Simulation summary

At the r2SCANh level, PrSc₁₅In₁₆O₄₈ (R3, #146) shows a formation energy from the elements of -2.82 eV/atom. According to r2SCAN, Sr24V15SbO64 (R3m) has a formation energy from the elements of -3.07 eV/atom. According to r2SCAN+U, cobalt pyrovanadate (Co₂V₂O₇) (P2₁/c, #14) has a calculated minimum direct energy gap of 2.57 eV. At the PBEsol level, Pd13Al2 (P-1) shows a magnetic moment per atom of 0.00 Bohr magnetons per atom. At the r2SCAN+rVV10 level, cubic cadmium telluride (treated as non-magnetic) shows a calculated electronic band gap of 1.15 eV. Experimentally, CdTe (F-43m) has a band gap of 1.44 eV (298 K). At the PBE0 level, CaTi₂F₁₀ (C2/m, #12) shows a calculated minimum direct energy gap of 7.42 eV, a theoretical density of 2.50 g/cm^3 and a decomposition energy (negative if stable) of 31 meV per atom. According to r2SCAN, Dy₃Se₄ (I4̄3d, #220) has a V/N of 23.2 Å³/atom. According to r2SCAN+rVV10, the Sc₂PTe(101̄4) surface (R3̄m, #166) has a WF of 3.58 eV.